Calculations on LaPdAu11 [C2/m] with r²SCAN yield a La 5d projected DOS at the Fermi level (states/eV per La atom) of 0.51, a La 4f projected DOS at the Fermi level (states/eV per La atom) of 0.072, a Pd 4d projected DOS at the Fermi level (states/eV per Pd atom) of 0.27 and an Au 5d projected DOS at the Fermi level (states/eV per Au atom) of 0.075.
Calculations on SnTl$_2$S$_3$ [C2/m] with r2SCAN+rVV10 shifted to the HSE06 gap yield a RI (long-wavelength limit) of 2.76, an ε$_∞$ of 7.64, an index of refraction at 589 nm of 3.18, a Δn(λ → ∞) of 0.106, a birefringence (λ = 589 nm) of 0.204 and a direct absorption onset at α = 1 μm⁻¹ of 1.67 eV.
With r²SCAN, we obtain for CuPtPdTa [I-4m2] a spectral reflectance R(λ) at 450 nm of 51 %, a spectral reflectance R(λ) at 550 nm of 51 %, a spectral reflectance R(λ) at 633 nm of 49 % and a spectral reflectance R(λ) at 650 nm of 49 %.
Calculations on AlGa$_5$ [P2$_1$/m] with r²SCAN yield a spectral extent of optical hyperbolicity of 0.00 eV and an average interband dielectric loss factor ε″ over the 800–2500 nm band of 56.
Calculations on UScCsS$_5$ [Cmcm] with HSE yield a theoretical band gap of 2.38 eV.
With r2SCAN+rVV10, we obtain for Ba2Sr2BiSbO [I4mm] a number of 5p electrons per barium atom in filled states of 6.0, a VBM-referenced center of mass of the occupied Ba 5p partial DOS of -13.50 eV, a number of 6s electrons per bismuth atom in filled states of 1.8, a VBM-referenced center of mass of the occupied Bi 6s partial DOS of -9.61 eV, a number of 6p electrons per bismuth atom in filled states of 4.9 and a VBM-referenced center of mass of the occupied Bi 6p partial DOS of -1.08 eV.
With r²SCAN, we obtain for Sn$_2$NiY$_8$ [C2/m] an interband ε$_2$ at 3 eV of 11 and an interband ε$_2$ at 5 eV of 5.9.
With r²SCAN, we obtain for RhNa$_6$F$_{12}$ [P-1] a net magnetization of 0.16 Bohr magnetons per atom.